When an O atom (bonded to 3 In and 1 Zn at 2.02 to 2.20 Å) in indium zinc oxide (amorphous, 5 In per 1 Zn) (non-defective cell, melt-quench realization 4) is calculated with HSE06 on r²SCAN geometries (remark: such values missed their lab check; a learned potential made the glass), the quadrupole coupling C_Q of ¹⁷O is 2.59 MHz.